Calculated properties

formula, space group, functional, elastic Debye temperature [K]
orthorhombic Pt3RhIrLa, Imma, r²SCAN, 298.9
monoclinic CoLiNaS2, Cm, PET-OMat-S (machine-learned potential), 370.9